r²SCAN on r²SCAN+rVV10 geometries predicts that a surface O atom (bonded to Si, and to Hf of the adsorbate; 0.3 Å below the adsorbate-free surface's top heavy atom) beside the adsorbed product of the step O-H* + Hf(NEt2)4 → O-Hf(NEt2)3* + HNEt2 on α-cristobalite SiO2(101) with 4.9 Q³ silanols/nm² (coverage 0.61 per nm²) (remark: the product may have lower forms) has a ground-state Bader charge of O of -1.49 e and a final-state partial charge on O from Bader analysis, including the charge of the core hole of -0.85 e.

r²SCAN on r²SCAN+rVV10 geometries predicts that a surface O atom (bonded to 2 Hf, and to Si of the adsorbate; 0.1 Å above the adsorbate-free surface's top heavy atom) beside reacted SiMe2(NMe2)2 (split into C4H12NSi (on Hf and O) and C2H6N (on Hf)) on bare monoclinic-phase HfO2 (-111) substrate (coverage 0.76 per nm²) (remark: other products may be lower) has a ground-state Bader charge of O of -1.50 e and a final-state partial charge on O from Bader analysis, including the charge of the core hole of -0.88 e.

r²SCAN on r²SCAN+rVV10 geometries gives a surface O atom (bonded to 5 Al; 2.2 Å below the adsorbate-free surface's top heavy atom; one of 2 alike) beside reacted ZrCp(NMe2)3 (split into C6H18N3Zr (on Al and O) and C5H5 (on Al)) on bare alpha-Al2O3 (0001) (coverage 0.73 per nm²) (remark: other products may be lower) a ground-state Bader charge of O of -1.70 e, a final-state partial charge on O from Bader analysis, including the charge of the core hole of -0.99 e and a highest minus lowest initial-state O 1s core-level shift (CLS) among like atoms of 0.27 eV.